Simulation summary

We ran PET-OMat-S (machine-learned potential) on Rb3Cr3TeS5 in Cm and found that its bulk modulus B is 47 GPa.
We ran r²SCAN on HfNbTa2Ge2 in Cmcm and found that its electronic density of states near the Fermi level (within about 0.4 eV) is 0.405 states/eV per atom.
When trigonal ZrNb3Al2C2 in P3m1, no. 156 is calculated with LDA, the theoretical band gap is 0.00 eV.
We ran HSE06 on Cs2AgIrCl6 in P-3m1 and found that its theoretical E_g (direct) is 3.592 eV.